revPBE predicts that orthorhombic BaAg2SnS4 [I222] has a hole mass (harmonic mean over directions) of 0.493 m_e.
DFT-PBE gives monoclinic HfSnO4 [P2/c] (remark: doubtful) a hole mass (harmonic mean over directions) of 4.000 m_e.
DFT-PBE gives K6TaNbO16 [C2] (remark: doubtful) a hole mass (harmonic mean over directions) of 4.243 m_e.
DFT-PBEsol predicts that cubic hafnium oxysulfide (HfOS) [P213] has a hole mass (harmonic mean over directions) of 0.583 m_e, a shear modulus (Hill average) of 61.75 GPa, a Young's modulus (Hill average) of 163.4 GPa, an elastic constant C11 of 232.5 GPa and an elastic constant C12 of 115.1 GPa.